{"formula": "unsupported (101) nanosheet comprising 12 cationic layers of orthorhombic Pbcn-Hf0.5Zr0.5O2", "case": "4.9 x 5.7 x 5.2 Å reference cell for hkl, interleaved Hf and Zr planes, uncovered surfaces", "xc": "r²SCAN+rVV10", "remark": "not checked against measurements", "layer-averaged bond length for cation layer 1 (layer 1 at the face with the higher vacuum level) [Å]": 2.108, "layer-averaged bond length for cation layer 2 (layer 1 at the face with the higher vacuum level) [Å]": 2.117, "layer-averaged bond length for cation layer 3 (layer 1 at the face with the higher vacuum level) [Å]": 2.087, "layer-averaged bond length for cation layer 4 (layer 1 at the face with the higher vacuum level) [Å]": 2.088, "layer-averaged bond length for cation layer 5 (layer 1 at the face with the higher vacuum level) [Å]": 2.086, "layer-averaged bond length for cation layer 6 (layer 1 at the face with the higher vacuum level) [Å]": 2.089}
{"formula": "a parallel bilayer of H-MoTe2 sliding from AbA BcB to AbA CaC stacking", "case": "sites lettered from the bottom, anions in capitals", "xc": "LDA", "remark": "not checked against measurements", "Frenkel-Kontorova shear soliton energy [eV/nm]": 1.053, "Frenkel-Kontorova tensile soliton energy [eV/nm]": 1.674, "tensile soliton width (Frenkel-Kontorova model) [nm]": 4.87}
{"formula": "gaseous Te(SH)", "case": "name: (sulfanyl)tellurium", "xc": "ωB97M-V without VV10//ωB97X-D3(BJ)", "μ_tot [D]": 0.78}
{"formula": "amorphous InGaZnO4 (cooled at 270 K/ps)", "case": "O atom (bonded to 2 In and 1 Zn; to 2 In and 2 Zn without the defect; 3.78 Å from the defect) at an O vacancy holding two H (charge +2; as one H on metal and a hydroxyl; the missing O was bonded to 2 Ga and 1 Zn; nearest metals Ga at 1.8 Å, Zn at 1.9 Å, Ga at 2.4 Å, In at 2.8 Å and Zn at 3.6 Å)", "xc": "LAK on r²SCAN geometries", "remark": "such values missed their lab check; a learned potential made the glass; includes a lasting rearrangement of the glass", "C_Q(¹⁷O) [MHz]": 4.24}
{"formula": "amorphous oxide with a metal composition of In:Ga:Zn = 1:3:2", "case": "O atom (bonded to 1 In, 1 Ga and 1 Zn at 1.85 to 2.10 Å), defect-free, melt-quenched sample 1", "xc": "r2SCAN", "remark": "such values missed their lab check; a learned potential made the glass", "C_Q(¹⁷O) [MHz]": 5.11, "electric-field-gradient (EFG) asymmetry η": 0.27}
{"formula": "amorphous oxide with a metal composition of In:Ga:Zn = 2:2:1", "case": "O atom (bonded to 1 In and 2 Ga; 3.24 Å from the defect) at interstitial H (charge -1; as a hydroxyl; nearest metals Ga at 2.6 Å, In at 2.6 Å, Ga at 2.6 Å, In at 2.7 Å and Ga at 3.1 Å)", "xc": "LAK on r²SCAN geometries", "remark": "such values missed their lab check; a learned potential made the glass; it may ionize in a larger cell; metals trap two of the electrons, and in HSE06 such forms are almost never as stable as charge +1", "C_Q(¹⁷O) [MHz]": 5.14}
{"formula": "asymmetric 40° grain boundary (8 -5 2)/(1 -3 1) in L10 TiAl", "xc": "RPBE", "remark": "not checked against measurements; sensitive to the k-points", "grain boundary energy [J/m2]": 1}
{"formula": "amorphous Al2O3 with 7.2×10¹⁴ OH/cm²", "case": "reaction O-H* + MoO2Cl2 → O-MoO2Cl* + HCl at a full inhibitor layer of 1,2,4-triazole (bound by triazole + OH* → C2H2N3* + H2O; 2.7 per nm²), slab cell with a surface area of 1.11 nm²", "xc": "HSE06-D3(BJ)//r²SCAN+rVV10", "remark": "not checked against measurements; from a constrained structure, not a true saddle; one patch of a glass that a learned potential made; the slab has a lower form", "ΔE‡ relative to the separated reactants [eV]": -0.35, "ΔE‡ (from the adsorbed state) [eV]": 1.04}
{"formula": "the reaction Rh(acac)(CO)2* + H* → Rh(CO)2* + Hacac* on Si-terminated MnP-type RhSi(011) (axes b < a < c)", "case": "Hacac: acetylacetone (enol), acac: acetylacetonate", "xc": "rev-vdW-DF2", "remark": "this method missed its lab check; only an estimate, as no saddle converged", "activation energy relative to the separately adsorbed reactants [eV]": 0.72}
{"formula": "wurtzite aluminum nitride", "sg": "P63mc", "case": "missing N atom, charge +2, spin 1/2, about C3v symmetry, nucleus: N with 4 Al at 1.82 to 1.93 Å, 3.17 Å from the atom with the most spin, mean of 3 alike", "xc": "HSE06", "¹⁴N A-tensor eigenvalue of smallest magnitude [MHz]": 1.56, "nitrogen-14 hyperfine interaction tensor eigenvalue with the middle absolute value [MHz]": 1.57, "¹⁴N HFC tensor principal value of greatest magnitude [MHz]": 4.12, "core spin-polarisation contribution to the ¹⁴N Fermi contact term [MHz]": -0.73}
{"formula": "Hf4CuSi4", "sg": "C2/m", "case": "r2SCAN-optimized geometry with lattice parameters b < c < a", "xc": "PBEsol + Boltzmann transport with a constant mean free path", "remark": "not checked against measurements", "relative resistivity change in a transverse magnetic field (orbital effect, averaged over three axes, B times mean free path of 100 T nm) [%]": 1.6, "relative resistivity change in a transverse magnetic field (orbital effect, averaged over three axes, B times mean free path of 1000 T nm) [%]": 46, "orbital Δρ/ρ (B ∥ I, three-axis average, Bℓ = 100 T nm) [%]": 0.98, "orbital Δρ/ρ (B ∥ I, three-axis average, Bℓ = 1000 T nm) [%]": 26}
{"formula": "gas-phase dissociation GeH3(OtBu)⁻ → GeH3 + OtBu⁻", "xc": "ωB97M-V//ωB97X-D3(BJ)", "remark": "not checked against measurements; the ion is at best metastable", "0 K dissociation energy [eV]": 1.26}